First-principles data

the reaction MoO2(CH3)F* + H* → MoO2F* + CH4* on Mo(110) | r2SCAN+rVV10//rev-vdW-DF2 (remark: this method puts whole depositions too far uphill) | ΔE_rxn (species adsorbed separately) 0.38 eV
La-substituted rutile TiO2 (8-f.u. supercell, 4 La_Ti, 2 oxygen vacancies), lowest arrangement found, stress-free, space group Cc, the ideal rutile cell's axes a ≤ b, single domain at 0 K and fixed strain | DFT (LDA) (remark: the same calculation in r2SCAN+rVV10 missed its lab check; the rutile cell is probably only metastable; the rutile cell is partly reconstructed; undoped rutile TiO2 comes out much too soft) | smallest principal value of the zero-frequency dielectric tensor 18.3 | intermediate principal component of the diagonalized static dielectric tensor 18.5 | largest principal static dielectric constant 28.7
a free-standing (100) film of 6 cation layers cut from non-polar orthorhombic (Pbcn) ZrO2, indexed on a 5.0 × 5.6 × 5.2 Å cell, at +3% biaxial strain, bare | LDA on r2SCAN+rVV10 geometries (remark: not checked against measurements) | energy of the bulk counterpart under the same strain above the strain-free bulk P21/c phase 234.2 meV per cation
wurtzite AlN in P63mc, interstitial O, in its lowest form at each charge | DFT-r2SCAN (remark: not checked against measurements) | lowest principal value of the force dipole tensor at defect charge q = 0 (positive when it dilates the crystal) 7.1 eV | median of the three elastic dipole tensor eigenvalues for the defect with charge 0 (positive when the crystal tends to expand) 11.9 eV | P1 in the 0 charge state (elastic dipole principal values ordered P1 ≥ P2 ≥ P3, positive for dilatation of the crystal) 17.0 eV
amorphous InGaZnO4, O atom (bonded to 2 In, 1 Ga and 1 Zn; 3.25 Å from the defect) at an O vacancy holding two H (charge +2; as one H on metal and a hydroxyl; the missing O was bonded to 2 In and 1 Ga; nearest metals Ga at 1.8 Å, In at 2.1 Å, In at 3.0 Å, Ga at 3.7 Å and Ga at 3.7 Å) | LAK on r2SCAN geometries (remark: such values missed their lab check; a learned potential made the glass) | ¹⁷O quadrupole coupling constant (C_Q) -3.47 MHz
alpha-gallium nitride, Sc(Ga)-v(N) pair, μ_tot(q = +1) = 0 μB, μ_tot(q = 0) = 1 μB | HISS (remark: such barriers missed their lab check, and real ones can be far lower) | electron capture barrier from Marcus theory (initial charge state +1) 0.02 eV | Eb,p (classical, CC diagram, q = 0 before capture) 2.29 eV | Eb (Marcus), hole capture, q = 0 2.05 eV
the gas-phase dissociative electron attachment e⁻ + SnFBr → SnBr + F⁻ | PBE0-D3(BJ)//ωB97X-D3(BJ) (remark: not checked against measurements) | thermodynamic threshold (T = 0 K) 1.69 eV
beta-silicon nitride, Be(Si) defect, -2 charge state, 1 × 10²⁰ defects per cm³, excluding phonon scattering by free carriers | PBEsol (partly with r2SCAN force constants) + T-matrix and Boltzmann transport (remark: the same calculation in r2SCAN missed its lab check on dopants that give free carriers; the defect's scattering is probably a little low; the change in the bonds probably reaches beyond the atoms calculated; this method makes the pure crystal's conductivity far too high) | avg. phonon-defect relaxation rate 1/τ_def (f = 2 THz) 0.18 ns⁻¹ | avg. phonon-defect relaxation rate 1/τ_def (f = 3 THz) 1.2 ns⁻¹ | avg. phonon-defect relaxation rate 1/τ_def (f = 4 THz) 1.8 ns⁻¹ | avg. phonon-defect relaxation rate 1/τ_def (f = 6 THz) 14 ns⁻¹ | avg. phonon-defect relaxation rate 1/τ_def (f = 8 THz) 45 ns⁻¹ | avg. phonon-defect relaxation rate 1/τ_def (f = 12 THz) 60 ns⁻¹
N3Ta4 in I4/mmm, interstitial Ru (Ru(i)) diffusion, alloy with an ordered atomic arrangement | DFT-r2SCAN | net atomic charge of Ru from Bader analysis, lowest-energy state -1.42 e | local magnetic moment on Ru in the most stable configuration 0.0 μ_B | defect-induced volume change upon relaxation, lowest-energy state 16.7 Å3 | nearest ruthenium-tantalum separation in the lowest-energy state 2.30 angstrom
bare TiN(100), reaction [C2H3O2]* + Mo(cht)(CO)3 → [C2H3O2]Mo(cht)(CO)2* + CO (Mo(cht)(CO)3 = tricarbonyl(cycloheptatriene)molybdenum) at a full inhibitor layer of acetic acid (bound by AcOH → C2H3O2* + ½ H2; 5.6 per nm²), less one molecule per cell,, 1.78 nm² cell, gas at 10 Pa | transition-state theory on optB88-vdW//r2SCAN+rVV10 (remark: not checked against measurements; a spectator ligand has slipped on or left its metal; an unconfirmed saddle; with estimated vibrations) | log10[k(250 °C)/s⁻¹] for the adsorbed precursor state reacting -11.6
AbA BcB-stacked WS2 bilayer at 0° twist, ε_biaxial = +4%, registry given bottom first, anions in caps | optB86b-vdW (remark: not checked against measurements) | theoretical band gap Eg 0.60 eV
a free-standing (101) film of 6 cation layers cut from tetragonal (P42/nmc) ZrO2, indexed on a 3.6 × 3.6 × 5.2 Å cell, bare, doped with 2 Gd for Zr and 1 O vacancy per 45 Å² cell, dopants in the second cation layer | one-shot HSE06 on r2SCAN+rVV10 orbitals and geometries (remark: not checked against measurements) | doping reaction energy (reactant: bixbyite Gd2O3, by-product: monoclinic ZrO2) -0.655 eV per Gd
the gas-phase insertion InCl3 + SiH2 → In(SiH2Cl)Cl2 | PW6B95-D3(BJ)//ωB97X-D3(BJ) | H(products) − H(reactants) at 298 K -259.6 kJ mol⁻¹
amorphous indium gallium zinc oxide with an atomic ratio of In:Ga:Zn = 2:1:1, O atom (bonded to 1 In and 2 Ga; 3.96 Å from the defect) at interstitial H (charge -1; as H on metal; nearest metals Ga at 1.5 Å, In at 2.3 Å, In at 2.9 Å, In at 3.1 Å and In at 3.3 Å) | LAK on r2SCAN geometries (remark: such values missed their lab check; a learned potential made the glass; usually not the lowest form at this charge; includes a lasting rearrangement of the glass) | ¹⁷O quadrupole coupling constant (C_Q) 3.74 MHz
4H-silicon carbide in P6_3mc, Zr(C) defect, Wyckoff 2a site, 4-fold coordinated by Si, mean neighbour distance 1.89 Å | DD-RSH-CAM (remark: less sure for a partly filled d or f shell) | (+4/+3) transition level above the valence band 0.34 eV | (+4/+3) transition level below the conduction band 3.00 eV | (+3/+2) triple donor level above the valence band 0.98 eV | (+3/+2) triple donor level below the conduction band 2.36 eV | (+2/+1) double donor level above the valence band 1.75 eV | (+2/+1) double donor level below the conduction band 1.58 eV
wurtzite Al0.75Sc0.25N doped with 12.5% In on the cation sites, 0 GPa, Al30Sc12In6N48 quasirandom supercell, single configuration | DFT (LDA) (remark: the same calculation in r2SCAN+rVV10 missed its lab check) | kt² 15.2 %
α-cristobalite SiO2(101) with 4.9 single Si-OH groups per nm², reaction Hf-O-H* + ZrCl4 → Hf-O-ZrCl3* + HCl (next cycle's ligand exchange; following O-H* + HfCl4 → O-HfCl3* + HCl and then O-HfCl3* + H2O → O-HfCl2(OH)* + HCl and then O-HfCl2(OH)* + H2O → O-HfCl(OH)2* + HCl and then O-HfCl(OH)2* + H2O → O-Hf(OH)3* + HCl; the grafted Hf is bonded to one O and one OH of the surface), lateral cell area of 1.63 nm² | ωB97M-V//r2SCAN+rVV10 (remark: not checked against measurements) | reaction energy from separated reactants to separated products -0.62 eV | energy of the separated products relative to the separated reactants, at the best site found -0.78 eV | ΔE_rxn from the separated reactants to the adsorbed products, prior to desorption -0.90 eV | desorption energy of the gaseous product 0.28 eV
Ge(OSiH3)2(SiH3)-SiH3 + OH⁻(aq) (Ge–Si cleavage, cluster model of SiGe under native oxide), 3 added explicit waters, c(etchant) = 1 mol/L, associative path instead of the lowest path located | r2SCAN-D4/SMD//B3LYP-D4 (remark: this method missed its lab check; ωB97M-V's barriers for Ge and SiGe are far above those from measured etch rates) | ΔG‡(25 °C, largest rise from reactants or any earlier minimum) 68.4 kJ mol⁻¹
AlMe3 adsorbed on bare wurtzite ZnO(10-10), coverage 0.75 per nm², intact | rev-vdW-DF2//r2SCAN+rVV10 (remark: not checked against measurements; counts from the monomer, though the vapour can be largely dimers; at best metastable, as a reacted form is lower in r2SCAN+rVV10) | adsorption energy E_ads (negative = exothermic) -2.15 eV
unsupported 8-cation-layer (011) slab cleaved from ferroelectric o-HfO2 (Pca21), polar axis along c, 1 HF adsorbed on each surface per 37 Å² cell | r2SCAN+rVV10 (remark: not checked against measurements; includes the effect of the field from its faces' net charge; it may have no barrier to the lower form; rough, as the bare film leaves this phase; only metastable) | adsorption energy per HF relative to the bare film (negative if favorable) -1.875 eV
amorphous In-Ga-Zn oxide (In:Ga:Zn = 1:3:2), O atom (bonded to 2 Ga and 1 Zn; 3.50 Å from the defect) at interstitial H (charge +1; as a hydroxyl; nearest metals Ga at 2.4 Å, Zn at 2.5 Å, Zn at 2.8 Å, Zn at 2.9 Å and Zn at 2.9 Å) | HSE06 on r2SCAN geometries (remark: such values missed their lab check; a learned potential made the glass) | ¹⁷O quadrupole coupling constant (C_Q) 4.23 MHz
otherwise H-covered Si(001)-2×1, band of the rock of CH3 bonded to Ge (2 modes per cell) at the reacting site after the step SiH3CH3(g) → SiH3* + CH3* (at the two atoms of one dimer (bare Ge and bare Ge)), 2.4 nm² cell | r2SCAN+rVV10 (remark: the product may have lower forms) | ω_harm (lowest mode of the band) 787 cm^-1 | harmonic vibrational frequency of the band's highest mode 794 cm^-1
α-SnO in P4/nmm, interstitial Mo | DFT-HSE06 (remark: an unsure finite-size correction; a lower state may be missing; less sure for a partly filled d or f shell; this method missed its lab check) | (+1/0) donor level above the valence band 0.29 eV | (+1/0) donor level below the conduction band 0.05 eV
substitutional nitrogen impurity (N_O) in amorphous In-Ga-Zn-O of composition In:Ga:Zn = 3:1:2, averaged across sites, EF at the CBM, relative to half the N2 and half the O2 energies | DFT-r2SCAN (remark: a learned potential made the glass; not checked against measurements, and a related check on crystals missed; a single hole may be bound too weakly) | defect formation energy E^f[X^q] for q = 0 4.61 eV